Simulation summary

PBEsol run on NbNiAl2 [I-4m2], (100) surface, 7.6 Å film (remark: doubtful: it includes the strain energy of another functional's geometry) finished: surface energy per unit area = 1.99 J/m^2
PBE run on L12 Pd3Ti [Pm-3m], (111) face, 6.7-Å-thick slab (remark: doubtful: it includes the strain energy of another functional's geometry) finished: surface energy per unit area = 1.64 J/m^2
PBEsol run on hexagonal zinc metatitanate, (11-20) face, 10.1-Å-thick slab finished: surface energy per unit area = 1.23 J/m^2
r2SCAN run on cubic barium chloride [Fm-3m], (111) face, 4.3-Å-thick slab finished: surface energy per unit area = 0.23 J/m^2
PET-OMat-S (machine-learned potential) run on orthorhombic NbTa2C3 [Immm], (001) face, 9.5-Å-thick slab finished: surface energy per unit area = 2.91 J/m^2
PW91 run on orthorhombic Nb2Zr [Fmmm], (010) face, 9.9-Å-thick slab (remark: doubtful: it includes the strain energy of another functional's geometry) finished: surface energy per unit area = 1.70 J/m^2
PBE run on YInB2N4 [Cm], (010) surface, 4.3 Å film finished: surface energy per unit area = 1.07 J/m^2
PET-MAD-S 1.6 (machine-learned potential) run on rhombohedral InAgSSe [R3m], (11-20) face, 7.7-Å-thick slab finished: surface energy per unit area = 0.28 J/m^2